Calculated properties

* SrMg7Cd8Te8Se8 (P1): HSEsol net magnetization 0.00 μB per atom
* CdZnO2 (R-3m): r²SCAN net magnetization 0.00 μB per atom